Calculated properties

Crystal, Symmetry, Theory, Result
Eu2TeI2, R-3m, r2SCAN+rVV10, local magnetic moment on Eu 6.91 μ_B; local magnetic moment on Te -0.07 μ_B; local magnetic moment on I -0.04 μ_B
MnCr2GeTe6, R3, r2SCAN+rVV10, local magnetic moment on Mn 3.93 μ_B
Co2AlGe, P4/mmm, r²SCAN, local magnetic moment on Co 0.81 μ_B; local magnetic moment on Al -0.03 μ_B
AgCrF4, Cmmm, r2SCAN+U, local magnetic moment on Cr 2.38 μ_B
HfCrMn, Imma, r²SCAN, local magnetic moment on Hf 0.08 μ_B; local magnetic moment on Cr 2.55 μ_B; local magnetic moment on Mn -2.87 μ_B
Ta5FeRu4, P4/mmm, r²SCAN, local magnetic moment on Fe 1.98 μ_B
Bi2NiCrO6, P2_1/c, r2SCAN+U, local magnetic moment on Ni 1.66 μ_B; local magnetic moment on Cr 2.18 μ_B
NaUCl4, C2/m, r2SCAN+rVV10, local magnetic moment on U 2.67 μ_B
Cs2Co3RhF12, C2/m, r2SCAN+U, local magnetic moment on Rh -0.04 μ_B
La5ZnGe3, P6_3/mcm, r²SCAN, local magnetic moment on Zn 0.04 μ_B; local magnetic moment on Ge -0.05 μ_B
Co2Pt, I4/mmm, r²SCAN, local magnetic moment on Co 2.06 μ_B; local magnetic moment on Pt 0.33 μ_B
RbBa2Os3O12, R-3m, r²SCAN, local magnetic moment on Os 0.13 μ_B